Experimentally, unstrained Se (trigonal, P3121) has a hole mass of 1.4 m_e (density-of-states). r2SCAN+D3(BJ) gives Se (C2221) (-2% uniaxial strain along [010]) (remark: doubtful: it relaxed to a cell whose proportions differ from the given one's by over 8%) a direction-averaged hole mass m<sub>h</sub> (harmonic mean) of 0.826 m₀, an energy relative to the unstrained structure of 0.456 meV atom⁻¹ and a uniaxial stress (+ tensile, − compressive) of -0.145 GPa. DFT (PBEsol) predicts that monoclinic IrPSb (P2<sub>1</sub>/c) (+1.6% equibiaxial strain in (001)) has a direction-averaged hole mass m<sub>h</sub> (harmonic mean) of 0.356 m₀, an energy relative to the unstrained structure of 10.68 meV atom⁻¹ and an average in-plane stress (σ<sub>xx</sub> + σ<sub>yy</sub>)/2 (tensile > 0) of 5.700 GPa.